Simulation summary

[r²SCAN+rVV10 with HSE06 band edges] tetragonal Ga₄Sb₃As (I4̄2m, tetragonal), missing arsenic atom (v_As): ZPL position for hole capture by a center of charge 0 = 0.53 eV, lattice reorganization energy λ (h⁺ capture, initial q = 0) = 0.17 eV, average phonon energy ⟨ħω⟩ for hole trapping at a defect of charge 0 = 13 meV, HR factor S, lower limit (h⁺ capture, charge state 0) = 13.2, classical barrier ΔE_b for non-radiative hole capture in the 0 charge state = 0.19 eV, luminescence band maximum for radiative capture of a hole by the defect with charge 0 = 0.36 eV
[r²SCAN with HSE06 band edges] orthorhombic strontium tellurate (Pbcn, orthorhombic), lithium dopant on a strontium site (Li_Sr): trap level E_t − E_v (0/-1) = 1.84 eV, trap depth E_c − E_t (0/-1) = 2.48 eV